At the r2SCAN level, a (010)-oriented InS surface (space group No. 58) (outermost layer S, subsurface In) shows a surface energy of 0.61 J/m².
According to r2SCAN, a (010)-oriented TiGeSi surface (space group No. 15) (outermost layer Ge, subsurface Ti) has a surface energy of 1.43 J/m².
According to r2SCAN, a (10-11)-oriented CaBi2O6 surface (space group No. 162) (outermost layer O, subsurface O and Bi) has a surface energy of 0.83 J/m².
According to r²SCAN+U, a (110)-oriented surface of magnesiochromite (MgCr2O4) (outermost layer a half layer of O, subsurface a half layer of Cr, a half layer of O and MgCrO2) has a surface energy of 2.30 J/m².